Calculated properties

r²SCAN+rVV10 with HSE06 band edges gives scheelite-type barium tungstate (001) covered by nickel(111) an E_c − E_F at the interface of 2.25 eV.